Calculated properties

[detailed balance with unit sticking on rev-vdW-DF2] cyclo[C(CH₃)(SiCl₃)CHCHCHCH] species on Si-terminated ZrSi₂(021) (indexed in the c < a < b cell) (remark: this method missed its lab check on binding energies): log₁₀ of the desorption rate coefficient in s⁻¹ at 200 °C = 7.1, log₁₀ of the desorption rate coefficient in s⁻¹ at 300 °C = 9.2, log₁₀ of the desorption rate coefficient in s⁻¹ at 400 °C = 10.5